Calculated properties

- Ga4NP2As in I-42m, No. 121: PET-OMat-S (machine-learned potential) formation energy per atom -0.33 eV atom⁻¹